DFT results

HSE06@PBE gives Zn4S2SeTe (P3m1) (P3m1 order with 40% unlike pairs) a calculated electronic band gap of 1.00 eV.
GGA-PBEsol predicts that strontium hafnium oxide (Imma) (+1% uniaxial deformation along [100], cell otherwise fixed) (remark: without LO-TO splitting) has a top zone-centre optical mode of 810 cm^-1.
r²SCAN gives Mg4Se3S (P-43m) a crystallographic density D$_{x}$ of 3.012 g/cm^3, an avg. NN distance r$_{NN}$ of 2.507 Å, a cell parameter a of 5.866 Å and an average Mg-site bond length (4 nearest neighbors) of 2.541 Å.
HSE06@PBE gives ordered Na$_{0.75}$Li$_{0.25}$NbO$_{3}$ (C2) (ε$_{biax}$ = +1.5% in the (001) plane, all other strains zero) a calculated electronic band gap of 5.64 eV.
r2SCAN+D3(BJ) gives Ag$_{4}$Li$_{2}$O$_{3}$ (P$\bar{3}$m1) a density of electronic states g(E) within roughly 0.2 eV on either side of the Fermi level of 0.451 states/eV per atom.
LDA gives InAlPSb (P3m1) a V/N of 26.3 Å^3/atom.
MACE-MPA-0 (machine-learned potential) predicts that Cu$_{6}$MgO$_{7}$ (C2/m) has a frequency of the lowest Γ-point optical mode (negative values denote imaginary frequencies) of -199.7 cm^-1.
PW91 predicts that CCr$_{4}$Mo$_{4}$N$_{7}$ (P3m1) (remark: doubtful) has a density of electronic states g(E) within roughly 0.4 eV on either side of the Fermi level of 0.570 states/eV per atom.
GGA-PBE gives TaW$_{4}$ (R$\bar{3}$m) a density of electronic states g(E) within roughly 0.2 eV on either side of the Fermi level of 0.388 states/eV per atom.
r²SCAN gives NaSb (P4/mmm) a B$_{0}$ of 37 GPa.
MACE-MPA-0 (machine-learned potential) gives Er (P63/mmc) (remark: not the ground state) a frequency of the lowest Γ-point optical mode (negative values denote imaginary frequencies) of 61.95 cm^-1.
PET-MAD-S 1.6 (machine-learned potential) gives Mo$_{5}$N$_{6}$Ta (C2/m) (-2.4% axial strain in the [010] direction) a V/N of 10.0 Å^3/atom.
GGA-PBEsol gives Ni$_{6}$Si$_{6}$Zr (P6/mmm) a V/N of 12.0 Å^3/atom.
GW (G0W0 from PBE) predicts that ScAlN2 (R-3m) (+3% uniaxial strain along [11-20]) has a calculated lowest direct bandgap of 3.838 eV.
GGA-PBEsol predicts that ordered Cd$_{0.5}$Hg$_{0.5}$S$_{0.5}$Se$_{0.5}$ (P3m1) (-0.8% axial strain in the [0001] direction) (remark: without LO-TO splitting) has a top zone-centre optical mode of 259 cm^-1.
GGA-PBEsol gives NiPdSi$_{2}$ (Pmc2$_{1}$) (-0.8% axial strain in the [100] direction) a V/N of 13.2 Å^3/atom.